| crystal | space group | theory | result |
|---|---|---|---|
| Cs<sub>4</sub>HfZrI<sub>7</sub>Br<sub>5</sub> | P1 | PBEsol | calculated density 4.841 g/cc; mean NN distance 2.988 Å; unit cell dimension a 7.934 Å; b 7.941 Å; lattice constant c 13.65 Å; average distance between each I atom and its closest neighbour 2.850 Å |
| Ca<sub>2</sub>LiAl<sub>3</sub> | C2/m | PBEsol | calculated density 2.171 g/cc; mean NN distance 2.982 Å; avg. distance from Al to its 6 NNs 2.831 Å; avg. distance from Li to its 6 NNs 2.835 Å |
| Mg<sub>7</sub>CdZn<sub>2</sub>S<sub>6</sub>Se<sub>4</sub> | P1 | r2SCAN | calculated density 3.255 g/cc; mean NN distance 2.439 Å; unit cell dimension a 6.974 Å; b 6.975 Å; lattice constant c 10.80 Å; avg. distance from Cd to its 4 NNs 2.611 Å |
| ordered Si<sub>0.875</sub>Ge<sub>0.125</sub> | R3 | r2SCAN | calculated density 3.030 g/cc; mean NN distance 2.355 Å; unit cell dimension a 9.487 Å; lattice constant c 5.680 Å; avg. distance from Ge to its 4 NNs 2.433 Å; avg. distance from Si to its 4 NNs 2.382 Å |